DFT results

1. amorphous phase of In-Ga-Zn-O with 3:2:1 cation stoichiometry, O atom (bonded to 3 In and 1 Ga; 3.70 Å from the defect) at interstitial H (charge +1; as a hydroxyl; nearest metals Ga at 2.5 Å, In at 2.6 Å, Ga at 2.6 Å, In at 2.7 Å and In at 2.8 Å): r²SCAN (remark: not checked against measurements; a learned potential made the glass; without the cell's charged background, about 0.2 eV higher per unit of positive charge; with the core hole its sign may differ) initial-state ΔBE(O 1s) vs. the O mean in the defect-free film 0.18 eV, initial-state O 1s core-level binding energy shift relative to the same atom in the defect-free structure 0.00 eV
2. isolated Ru atom adsorbed at the B-type ledge of Au(111) (triangular microfacet geometry): GGA-PBEsol (remark: the same calculation in r2SCAN+rVV10 missed its lab check on metal adatoms; the adatom is metastable, as it's lower once it enters or rearranges the surface) energy change on adsorbing a free atom at the step's foot (negative if bound) -4.777 eV
3. individual Mn atom on the (10-10) surface of Ru: GGA-PBEsol distance to the closest Ru atom at the energetically most favorable site 2.50 Å, height h at the preferred adsorption site, above the top atom of the clean surface 1.43 Å, Bader charge q in the most favorable site 0.50 e, unsigned Hirshfeld spin moment of the adatom in its ground-state adsorption site 3.72 μB
4. amorphous In-Ga oxide (In:Ga = 1:2), In atom (bonded to 4 O and 1 H; to 5 O without the defect; 1.96 Å from the defect) at an O vacancy holding one H (charge +1; as H on metal; the missing O was bonded to 1 In and 2 Ga; nearest metals Ga at 1.9 Å, In at 2.2 Å, Ga at 2.3 Å, Ga at 3.1 Å and Ga at 3.7 Å): LAK on r2SCAN geometries (remark: such values missed their lab check, which had only other elements; a learned potential made the glass) ¹¹⁵In nuclear quadrupole coupling constant (C_Q) 331 MHz
5. Si(100)-(2×1), with one NH2 and one H on each dimer, and every NH2 on the same side of the row, F atom (bonded to Si of the surface; one of 3 alike) of reacted ClF3 (split into Cl (on Si) and 3 × F (on Si)), coverage 0.85 per nm²: r2SCAN ΔSCF on r2SCAN+rVV10 geometries (remark: not checked against measurements; other products may be lower) F 1s chemical shift referenced to gas-phase ClF3, mean of 3 F bonded to Cl -3.81 eV, initial-state F 1s core-level shift vs. F bonded to Cl in gas-phase ClF3, averaged over 3 such atoms -2.13 eV, screening-induced part of the F 1s core-level shift relative to the average of 3 F atoms bonded to Cl in free ClF3 molecules -1.68 eV
6. unsupported 10-cation-layer (111) slab cleaved from ferroelectric o-Hf0.5Zr0.5O2 (Pca21), polar axis c, Hf and Zr in alternate planes, with 1 × (OH⁻ added on the positive face and H⁺ added on the negative face) per 45 Å² cell: r2SCAN+rVV10 (remark: not checked against measurements) deviation of the cation interplanar spacing d_1,2 from its bulk value (planes indexed from the surface with positive polarization charge) 0.4 %, deviation of the cation interplanar spacing d_2,3 from its bulk value (planes indexed from the surface with positive polarization charge) -0.2 %, deviation of the cation interplanar spacing d_3,4 from its bulk value (planes indexed from the surface with positive polarization charge) -0.1 %, deviation of the cation interplanar spacing d_4,5 from its bulk value (planes indexed from the surface with positive polarization charge) 0.0 %, deviation of the cation interplanar spacing d_5,6 from its bulk value (planes indexed from the surface with positive polarization charge) 0.0 %, deviation of the cation interplanar spacing d_6,7 from its bulk value (planes indexed from the surface with positive polarization charge) 0.0 %
7. atomic N adsorbed on AlN(10-10), with one OH on each top Al and one H on each top N, coverage 1.08 per nm²: rev-vdW-DF2//r2SCAN+rVV10 (remark: not checked against measurements; the surface is metastable, as it has a lower form; a bond of the surface opens) electronic adsorption energy ΔE_ads, exothermic negative -2.10 eV, E(adsorbate/surface) − E(surface) − ½E(N2) 3.05 eV
8. amorphous In-Zn oxide (In:Zn = 1:3), O atom (neighbours Zn at 1.93 Å (which has 4 O), Zn at 2.01 Å (5 O), In at 2.11 Å (6 O), Zn at 2.23 Å (4 O); 3.99 Å from the defect) at interstitial H (charge -1; as H on metal; nearest metals Zn at 1.5 Å, Zn at 1.8 Å, Zn at 2.1 Å, Zn at 2.7 Å and Zn at 3.1 Å): HSE06 ΔSCF on r2SCAN geometries (remark: not checked against measurements; a learned potential made the glass; usually not the lowest form at this charge; without the cell's charged background, about 0.2 eV higher per unit of positive charge) ΔBE(O 1s) relative to the O mean in the defect-free film -0.28 eV
9. the gas-phase dissociation SbCl3(NMe3)⁺ (in loosely held pieces) → SbCl2(NMe3)⁺ + Cl: ωB97M-V//ωB97X-D3(BJ) (remark: not checked against measurements) D(0 K) 1.70 eV
10. metallic silver (Fm-3m), substitutional In-Mn pair (both on Ag sites), 108-site supercell, 5.05 Å apart, on lattice sites 5.03 Å apart, sharing 2 host neighbours: PBEsol on rescaled r2SCAN geometries (remark: the same calculation in r2SCAN missed its lab check on indium's pairs in Cu and Ag) pair binding energy (positive when binding is favorable) 0.001 eV
11. amorphous phase of In-Ga-Zn-O with 1:3:6 cation stoichiometry, mean spectrum of 8 random O atoms, defect-free, quenched sample 5, 1 eV broadening, energy scale calibrated to ZnO's measured peak: r2SCAN with a full core hole (remark: such values missed their lab check; a learned potential made the glass) O K-edge absorption onset at a cross section of 0.25 Mb 532.13 eV, O K-edge XAS centroid (528–548 eV) 538.57 eV, photon energy at the only peak of the oxygen K-edge X-ray absorption spectrum 534.6 eV
12. bare monoclinic ZrO2(001), ordered monolayer of the amine C6H7N (R-NH2 → RNH2*, R = phenyl), 3.73 molecules per nm², 1 per cell: r2SCAN+rVV10 on rev-vdW-DF2 geometries (remark: not checked against measurements; the surface may rebuild to a lower form) energy change per molecule on reaction of the gas with the uncoated surface (negative if energy is released) -1.70 eV
13. α-aluminum(III) oxide, N dopant on an O site complexed with interstitial Cu (N_O–Cu_i), charge -1, spin 1/2, about C1 symmetry, nucleus: Al with 5 O at 1.79 to 2.08 Å and 1 Cu at 2.12 Å, with the most spin: HSE06 (remark: this charge is never the stable one; the isotropic part lacks core polarization) isotropic ²⁷Al HFCC 1121 MHz, ²⁷Al anisotropic hyperfine constant b (A∥ = a + 2b) 30.3 MHz
14. CF2C(O)CHC(CF3)O* → CF2C(O)CC(CF3)O* + H* on Al/Cu-terminated η2-CuAl(001) (axes b < c < a): harmonic transition-state theory on RPBE//rev-vdW-DF2 log10 of the forward rate constant in s⁻¹ at 200 °C -3.8, log10 of the forward rate constant in s⁻¹ at 300 °C -0.8, log10 of the forward rate constant in s⁻¹ at 400 °C 1.4, log10 of the reverse rate constant in s⁻¹ at 300 °C, per site at unit coverages 5.4
15. SiHMe3 adsorbed on hydroxylated rutile SnO2(110), with 4.7 terminal OH and 4.7 bridging OH per nm², coverage 0.78 per nm², reacted: split into SiC3H9 (on O) and OH (with O from the surface, unbound), 1 Si-H bond opened: r2SCAN+rVV10 (remark: not checked against measurements; electrons probably enter the slab's conduction band, so it's sensitive to the cell and method; depends on the slab's thickness; other products may be lower) reactive adsorption energy from the gas (negative if exothermic) -0.53 eV
16. reactant complex of the gas-phase oxidative addition Cu(hfac) + NH3 → CuH(hfac)(NH2), singlet; hfac: hexafluoroacetylacetonate: PBE0-D3(BJ)//ωB97X-D3(BJ) (remark: not checked against measurements) relative enthalpy at 298 K (vs. separated reactants) -131.3 kJ mol⁻¹
17. Zn2SnO4 (P4122), interstitial Co: r²SCAN minimum Co–O interatomic distance in charge state +1 2.09 Å
18. ruthenium monoaluminide (Pm-3m), vacancy-assisted Y migration, on Ru's site, paired with a vacancy of Ru, rich limits set by the pure elements or spontaneous vacancies, ignoring other compounds: PBEsol on r2SCAN geometries (remark: the same calculation in r2SCAN missed its lab check; an upper bound; diffusion in real samples may be far faster) activation energy of diffusion with equilibrium vacancies, Ru-rich 3.78 eV, activation energy of diffusion with equilibrium vacancies, Al-rich 2.53 eV
19. a-GaZnO (Ga:Zn = 2:1), Ga atom (bonded to 4 O at 1.83 to 1.87 Å) (the higher in coupling of 2 such), defect-free, quenched sample 3: HSE06 on r2SCAN geometries (remark: such values missed their lab check; a learned potential made the glass) NQCC C_Q for Ga-71 -10.7 MHz
20. otherwise clean germanium (001)-(2×1) surface, reaction Br* + H* → HBr(g) (recombinative desorption) at facing atoms of two dimer rows (Ge-Br and Sn-H), 2.56 nm² cell: transition-state theory on rev-vdW-DF2//r2SCAN+rVV10 (remark: r2SCAN+rVV10 missed its lab check on barriers; the products lie above the transition state) log₁₀ of the first-order rate constant for barrier crossing at 300 °C, in s⁻¹ 6.4, log₁₀ of the first-order rate constant for barrier crossing at 400 °C, in s⁻¹ 7.4, log₁₀ of the first-order rate constant for barrier crossing at 500 °C, in s⁻¹ 8.1
21. Mo at the coincidence interface of Cu(111) with N-terminated wurtzite AlN(000-1), one solute atom per 0.72 nm², matched at 13:9 surface cells, rotated by 13.9°, AlN strained by -2.2% and -2.2%: GGA-PBEsol (remark: not checked against measurements; an idealized interface, with no sites tried inside the AlN; the cell's two interfaces act on each other across the thin layer) energy change on moving the solute from a substitutional site in bulk Cu to the most stable segregation site -0.73 eV
22. C (Fd-3m), Fe on C's site, in its lowest form at each charge: HSE06 change in charged-state formation energy at EF = VBM, q = -1, hydrostatic ΔV/V = -1.5% 382 meV, change in charged-state formation energy at EF = VBM, q = -1, hydrostatic ΔV/V = +1.5% -375 meV, formation energy relative to the unstrained crystal at -2% biaxial strain in the (001) plane, most stable orientation, defect charge -1, Fermi energy at the valence band edge 629 meV, formation energy relative to the unstrained crystal at +2% biaxial strain in the (001) plane, most stable orientation, defect charge -1, Fermi energy at the valence band edge -1268 meV, formation energy at -1% strain under [110] uniaxial stress relative to the unstrained crystal, charge state -1, energetically most favourable orientation, Fermi level at the valence band maximum 126 meV
23. decomposition of surface-bound CH3CH(CH3)OH to surface-bound CH3C(CH3)OH and H on Mo(110) with 3.6 coadsorbed PF3 per nm², 1.12 nm² cell: harmonic transition-state theory on rev-vdW-DF2 (remark: this method missed its lab check on clean surfaces' barriers; any barrier to entering the layer is left out; may be too fast, as any rise to the separated fragments isn't counted) log10 of the probability of reaction per impinging gas molecule at 300 °C, provided the layer does not block it -0.8
24. amorphous phase of In-Ga-Zn-O with 1:3:2 cation stoichiometry, Ga atom (bonded to 4 O at 1.83 to 1.94 Å), defect-free, quenched sample 6: HSE06 on r2SCAN geometries (remark: such values missed their lab check; a learned potential made the glass) NQCC C_Q for Ga-71 22.5 MHz